Ba2BeSb2 (space group Ibam) was studied in r2SCAN+rVV10 shifted to the HSE06 gap, where its theoretical absorption onset relative to the band gap equals 0.17 eV, its direct absorption onset at α = 10 μm⁻¹ equals 1.83 eV, its direct absorption coefficient at 589 nm equals 17 per μm and its theoretical maximum power conversion efficiency of a 0.5 μm thick solar cell from direct absorption equals 24.8 %.

K3Pr2TmTe6 (space group C2/m) was studied in r2SCAN+rVV10 shifted to the HSE06 gap (remark: 4f levels left out), where its theoretical absorption onset relative to the band gap equals 0.81 eV, its direct absorption onset at α = 10 μm⁻¹ equals 2.80 eV, its direct absorption coefficient at 589 nm equals 0.00 per μm and its theoretical maximum power conversion efficiency of a 0.5 μm thick solar cell from direct absorption equals 6.0 %.

AgNp4O12 (space group P-1) was studied in r2SCAN shifted to the HSE06 gap, where its theoretical absorption onset relative to the band gap equals 0.16 eV, its direct absorption onset at α = 10 μm⁻¹ equals 3.16 eV, its direct absorption coefficient at 589 nm equals 0.00 per μm and its theoretical maximum power conversion efficiency of a 0.5 μm thick solar cell from direct absorption equals 8.2 %.

RbZnPuTe3 (space group Cmcm) was studied in r2SCAN+rVV10 shifted to the HSE06 gap, where its theoretical absorption onset relative to the band gap equals 0.37 eV, its direct absorption onset at α = 10 μm⁻¹ equals 2.20 eV, its direct absorption coefficient at 589 nm equals 2.0 per μm and its theoretical maximum power conversion efficiency of a 0.5 μm thick solar cell from direct absorption equals 18.6 %.